compound & case & theory & result \\
\hline
Nb(CH$_3$O)Cl$_4$···CH$_3$OH precursor complex on the gas-phase protolysis pathway to Nb(CH$_3$O)$_2$Cl$_3$ + HCl & spin singlet & ωB97X-D3(BJ) & Nb–Cl distance (bond broken in the reaction) 2.36 angstrom; Mayer bond order (MBO) of the Nb–Cl bond cleaved during the reaction 0.97; H–O distance (bond broken in the reaction) 0.97 angstrom; Mayer bond order (MBO) of the H–O bond cleaved during the reaction 0.92; Nb–O distance (bond formed in the reaction) 2.27 angstrom; MBO(Nb–O) for the bond formed during the reaction 0.34 \\
encounter complex of NbCl$_5$ and SiHCl preceding the gas-phase insertion that yields Nb(SiHCl$_2$)Cl$_4$ & spin singlet & ωB97X-D3(BJ) & Nb–Cl distance (bond broken in the reaction) 2.57 angstrom; Mayer bond order (MBO) of the Nb–Cl bond cleaved during the reaction 0.55; Nb–Si distance (bond formed in the reaction) 3.19 angstrom; MBO(Nb–Si) for the bond formed during the reaction 0.26; Si–Cl distance (bond formed in the reaction) 2.25 angstrom; MBO(Si–Cl) for the bond formed during the reaction 0.74 \\
gas-phase ligand exchange NbCp(CO)4 + AlCl3 → NbCl(CO)4 + AlCpCl2 & - & ωB97X-D3(BJ) & newly formed Nb–Cl bond distance in product 1 2.33 angstrom; Nb–Cl Mayer bond order in the first product (new bond) 0.96; q_Nb (Hirshfeld, product 1) 0.44 e; Al-C bond length in the second product (bond formed by the reaction) 2.19 angstrom; Mayer bond order of the second product's new aluminum–carbon bond 2.18; q(Al) (Hirshfeld, second product) 0.46 e \\